DFT results

Cd$_2$Zn$_2$Hg$_2$S$_3$Se$_3$ (P1, triclinic), P1-type order, 56% pairs of dissimilar atoms | r2SCAN meta-GGA | calculated E$_{gap}$: 0.79 eV
Ca3Ag2Sn2Sb4 (P-3m1) | HSE06 hybrid DFT (remark: doubtful: it includes the strain energy of another functional's geometry) | enthalpy of formation: -0.56 eV per atom
FeNi$_4$Zn$_2$Sn (P4/mmm, tetragonal) | MACE-MPA-0 (machine-learned potential) (remark: not the ground state; doubtful: it relaxed to a cell whose proportions differ from the given one's by over 8%) | second-order elastic constant C$_{44}$: 86.35 GPa | ν$_{VRH}$: 0.349 | polycrystalline longitudinal sound velocity: 4.921 km/s | aggregate shear-wave velocity V$_S$: 2.369 km/s | θ$_D$^el: 337.7 K
Co$_4$Fe$_3$Ni (P$\bar{4}$m2, tetragonal), P = 3 GPa | DFT-LDA (remark: doubtful) | D(E) averaged from about 0.2 eV below to about 0.2 eV above E$_F$: 1.639 states/eV per atom | spin polarization around the Fermi energy: 8.30 % | max. atomic spin moment m$_s$: 1.633 μ_B | magnetocrystalline anisotropy energy (positive for an easy axis): -0.013 meV/atom | magneto-crystalline anisotropy energy (MAE) per volume (positive values favour an easy axis): -0.207 MJ/m³ | M$_{orb}$ for the most magnetic atomic species: 0.048 μ_B